Calculated properties

Cs3Sb7 [R-3, no. 148]
functional: HSE
theoretical minimum direct energy gap: 1.48 eV

FeBrF [C2/m, no. 12]
functional: r²SCAN+rVV10
theoretical minimum direct energy gap: 0.85 eV